First-principles data

MoP [No. 187], WC-type structure, in tension along [0001], other stresses relaxed / r²SCAN (remark: past the first instability in r2SCAN) / min. Mo-P distance at max. stress (neighbors defined at zero strain) 2.74 Å / largest separation of initially neighbouring molybdenum and phosphorus atoms at the highest stress reached 2.74 Å